DFT results

hexagonal InSnSb [P63mc, #186]
functional: r²SCAN+rVV10
field gradient Vzz (In): -1.83 ×10²¹ V/m²
field gradient's asymmetry (In): 0.00
quadrupole coupling size (In): 34.1 MHz
highest NQR line (In): 5.68 MHz
field gradient Vzz (Sn): -1.04 ×10²¹ V/m²
field gradient's asymmetry (Sn): 0.00

monoclinic Rb2NaInCl6 [P21/c, #14]
functional: r²SCAN+rVV10
formation energy: -2.00 eV per atom

AgRuF6 [P-31c]
functional: r²SCAN
bulk over shear modulus: 2.51
longitudinal sound speed: 2.35 km/s
transverse sound speed: 1.20 km/s
mean sound speed: 1.35 km/s
Debye temperature: 164 K
minimum lattice thermal conductivity: 0.44 W/(m K)

tetragonal V5W2Al [I4/mmm, #139]
functional: r²SCAN
states at Fermi level with spin-orbit coupling: 0.66 per eV per atom
cohesive energy with spin-orbit coupling: 5.38 eV/atom

Na3BP2O8 [C2/c]
functional: r²SCAN
hole mass (at 4° from a): 6.3 m_e
hole mass (along b): 8.3 m_e

orthorhombic La3Ni4Sb4 [Immm, #71]
functional: r²SCAN
reflectance (450 nm): 40 %
reflectance (550 nm): 41 %
reflectance (633 nm): 44 %
reflectance (650 nm): 45 %

TiRhGa5 [P4/mmm]
functional: r²SCAN
reflectance (450 nm): 48 %
reflectance (550 nm): 53 %
reflectance (633 nm): 50 %
reflectance (650 nm): 49 %

triclinic CuC3H6S3I [P-1, #2]
functional: r²SCAN+rVV10
bulk over shear modulus: 2.21
longitudinal sound speed: 2.93 km/s
transverse sound speed: 1.56 km/s
mean sound speed: 1.74 km/s
Debye temperature: 212 K
minimum lattice thermal conductivity: 0.56 W/(m K)

rhombohedral CaLaNS [R3m, #160]
functional: r²SCAN+SOC
valence spin splitting: 98 meV
conduction spin splitting: 0.00 meV

tetragonal HfTiRh4Zn2 [P4/mmm, #123]
functional: r²SCAN
remark: metallic, and in good metals electrons carry most of the heat
bulk over shear modulus: 2.31
longitudinal sound speed: 5.43 km/s
transverse sound speed: 2.85 km/s
mean sound speed: 3.18 km/s
Debye temperature: 389 K
minimum lattice thermal conductivity: 1.0 W/(m K)

tetragonal LaNi2GaSn [P4/nmm, #129]
functional: r²SCAN
nearest neighbours (Ni–Ga): 2.44 Å
nearest neighbours (Ni–Sn): 2.54 Å
nearest neighbours (La–Ga): 3.27 Å

orthorhombic La3CoSn7 [Amm2, #38]
functional: r²SCAN
permittivity at 633 nm (ε1): -2.6
permittivity at 633 nm (ε2): 25

monoclinic K2TcI2Cl4 [C2/m, #12]
functional: r²SCAN+rVV10
formation energy: -1.42 eV per atom

monoclinic Pt3Zn10 [Cm, #8]
functional: r²SCAN
states at the Fermi level: 0.23 per eV per atom

K2Cd3SnP4 [Cm], 119Sn Mössbauer spectrum
functional: r²SCAN+rVV10
isomer shift against CaSnO3 or SnO2 (Sn): 1.69 mm/s
quadrupole splitting (Sn): 0.63 mm/s
field gradient Vzz (Sn): -7.05 ×10²¹ V/m²
field gradient's asymmetry (Sn): 0.71

CeU4O10 [R-3m]
functional: r²SCAN+U
nearest neighbours (U–O): 2.23 Å
nearest neighbours (Ce–O): 2.42 Å

C4H7CuNO5 [P21/c]
functional: r²SCAN+rVV10
other spins edge below the valence band top: 0.04 eV
other spins edge above the conduction band bottom: 2.63 eV

rhombohedral MgAl2Se4 [R-3m, #166]
functional: r²SCAN+rVV10
electrons per atom (filled shells, Al 3p): 1.6
electrons per atom (filled shells, Se 4p): 4.8
band centre from the valence band top (filled shells, Se 4p): -2.82 eV

orthorhombic LiSr2TaN3F [Pbca, #61]
functional: r²SCAN
hole mass (along a): 2.6 m_e
hole mass (along b): 6.9 m_e
hole mass (along c): 10 m_e

FeCrF5 [P-1]
functional: r²SCAN+U shifted to the HSE06 gap
onset of direct absorption at 1 per μm: 3.86 eV
computed onset above band gap: 0.51 eV
onset of direct absorption at 10 per μm: 5.77 eV
direct absorption at 589 nm: 0.00 per μm
efficiency of an ideal solar cell 0.5 μm thick by direct absorption: 0.5 %

Ba2GaSbN [P21/m]
functional: r²SCAN+rVV10
permittivity at 633 nm (ε1): 8.2
permittivity at 633 nm (ε2): 6.5

tetragonal Ti6CuZn [P4/mmm, #123]
functional: r²SCAN
net magnetic moment: 0.00 μB per atom

orthorhombic Au4ZnAl2 [Pbam, #55]
functional: r²SCAN
interband ε2 (0.5 eV): 75
interband ε2 (0.75 eV): 45
interband ε2 (1 eV): 29
interband ε2 (1.25 eV): 26
interband ε2 (1.5 eV): 22
interband ε2 (2 eV): 19

Ni7InGe2 [I4/mmm]
functional: r²SCAN
interband ε2 (3 eV): 10
interband ε2 (5 eV): 6.2

orthorhombic Ca3Al11 [Immm, #71]
functional: r²SCAN
mean Bader charge (Ca): 1.30 e
mean Bader charge (Al): -0.36 e

tetragonal Sr2PdZn4Ga3 [P-4m2, #115]
functional: r²SCAN
volume: 20.0 Å³ per atom

RaMg2As2 [P-3m1]
functional: r²SCAN+rVV10
electron density of states mass: 1.2 m_e
effective density of conduction states at 300 K: 3.2e+19 per cm³
distance to the next conduction band: 1.72 eV
hole mass: 0.67 m_e
hole density of states mass: 1.5 m_e
effective density of valence states at 300 K: 4.8e+19 per cm³

Ca2NiGa2 [C2/m]
functional: r²SCAN
interband ε2 (3 eV): 7.6
interband ε2 (5 eV): 4.3

monoclinic Ti2O(PO4)2 [C2/m, #12]
functional: r²SCAN
electron density of states mass: 8.4 m_e
effective density of conduction states at 300 K: 6.1e+20 per cm³
distance to the next conduction band: 0.00 eV
hole mass: 3.1 m_e
hole density of states mass: 5.9 m_e
effective density of valence states at 300 K: 3.6e+20 per cm³

orthorhombic ZrGaAl [Pnma, #62]
functional: r²SCAN
quadrupole coupling size (Ga): 26.3 MHz
highest NQR line (Ga): 13.2 MHz
field gradient Vzz (Al): 1.34 ×10²¹ V/m²
field gradient's asymmetry (Al): 0.37
quadrupole coupling size (Al): 4.74 MHz
highest NQR line (Al): 1.39 MHz

tetragonal Zr2FeCu [P4/mmm, #123]
functional: r²SCAN
reflectance (450 nm): 45 %
reflectance (550 nm): 48 %
reflectance (633 nm): 49 %
reflectance (650 nm): 49 %

tetragonal Ta3S2 [I4/mmm, #139]
functional: r²SCAN+rVV10
bulk modulus: 82 GPa